| formula | symmetry | case | functional | remark | result |
|---|---|---|---|---|---|
| pseudomorphic Ru on V(110) | - | 2 monolayers | r2SCAN+rVV10 | the slab's magnetism may be an artefact | work function 5.19 eV; shortest interfacial bond length to substrate V 2.53 angstrom; atoms-in-molecules (AIM) charge per atom of the first layer -0.35 e; absolute Hirshfeld spin moment per atom of the top layer 0.01 μ_B; first moment of the top layer's d-projected DOS relative to E<sub>F</sub> -1.62 eV |
| nickel monoaluminide (NiAl) | #221 | isolated 1.21 nm thick (110) slab, 6 atomic layers thick, top surface covered by an ordered chlorine overlayer at 8.6 atoms nm⁻² | PBEsol on rescaled r2SCAN geometries | this method missed its lab check on elements' work functions | electron work function W, mean of the top and bottom sides 4.72 eV |
| Cp-covered Ni(111) | - | 1.32 nm² surface supercell | rev-vdW-DF2 | at best metastable in rev-vdW-DF2 | work function for an areal density of 3.8 adsorbates per nm² 4.00 eV; q<sub>Bader</sub> per adsorbate (average, 3.8 nm⁻²) -0.38 e |
| nickel monosilicide (NiSi) | #62 | freestanding 1.26-nm-diameter nanowire oriented along the [001] direction, Ni<sub>29</sub>Si<sub>29</sub> per period, 58 atoms in total | PBEsol on rescaled r2SCAN geometries | this method missed its lab check on elements' work functions; partly reconstructed from the ideal cut | work function 4.61 eV |
| one V atom on ideal, vacancy-free freestanding monolayer graphene | - | adatom at its adsorption site, supercell with 72 sheet atoms | r2SCAN+rVV10 | - | WF, atom side 3.81 eV |
| F/Ir(111) adlayer system with atomic F | - | 1.03 nm² surface supercell | rev-vdW-DF2 | - | work function for an areal density of 13.6 adsorbates per nm² 8.56 eV; q<sub>Bader</sub> per adsorbate (average, 13.6 nm⁻²) -0.44 e; work function for an areal density of 15.5 adsorbates per nm² 8.76 eV; q<sub>Bader</sub> per adsorbate (average, 15.5 nm⁻²) -0.43 e; work function for an areal density of 17.4 adsorbates per nm² 8.69 eV; q<sub>Bader</sub> per adsorbate (average, 17.4 nm⁻²) -0.43 e |
| initially bare Cu(111), after adsorbing 1.5 H per nm² | - | 0.66 nm² cell | rev-vdW-DF2//r2SCAN+rVV10 | r2SCAN+rVV10 missed its lab check on level shifts | work function 5.04 eV; shift in work function (ΔΦ) caused by the surface modification -0.02 eV |
| H-adsorbed Mo(110) (θ = 14.3 H/nm², initially adsorbate-free surface) | - | surface unit cell of 0.84 nm² | RPBE//r2SCAN+rVV10 | r2SCAN+rVV10 missed its lab check on level shifts | work function 4.50 eV; shift in work function (ΔΦ) caused by the surface modification 0.12 eV |